{"compound": "hydroxyl-covered monoclinic HfO2(001) with a bridging OH density of 7.6 × 10¹⁴ cm⁻²", "system": "surface O atom (bonded to H and 2 Hf, and to Hf of the adsorbate; level with the adsorbate-free surface's top heavy atom) beside the adsorbed product of the step O-Hf(C5H5)(NMe2)2* + H2O → O-Hf(C5H5)(NMe2)(OH)* + HNMe2 (earlier: HfCp(NMe2)3 binds at O-H and loses NMe2 as HNMe2), θ = 0.95 nm⁻²", "method": "r2SCAN ΔSCF on r2SCAN+rVV10 geometries", "remark": "its lab check passed, but had no case like this; the product may have lower forms", "core-level O 1s binding energy (from the vacuum level of the adsorbate-free surface, calibrated to one measured line) [eV]": 537.36, "core-level O 1s binding-energy shift (relative to the substrate's own line) [eV]": 2.06, "initial-state part of the O 1s shift (relative to the substrate's own line) [eV]": 1.14, "final-state (screening) part of the O 1s shift (relative to the substrate's own line) [eV]": 0.92}
{"compound": "hydroxylated α-Al2O3(0001), with 15.3 bridging OH per nm²", "system": "surface O atom (bonded to H and 2 Al, and to Al of the adsorbate; 0.1 Å above the adsorbate-free surface's top heavy atom) beside the adsorbed product of the step (O)2AlCl* + H2O → (O)2Al(OH)* + HCl (earlier: AlCl3 monomer binds at O-H and loses Cl as HCl, then the grafted group loses Cl as HCl to another O-H), coverage 0.73 per nm²", "method": "PBEsol ΔSCF on r2SCAN+rVV10 geometries", "remark": "its lab check passed, but had no case like this; the product may have lower forms", "core-level O 1s binding energy (from the vacuum level of the adsorbate-free surface, calibrated to one measured line) [eV]": 537.00, "core-level O 1s binding-energy shift (relative to the substrate's own line) [eV]": 2.66}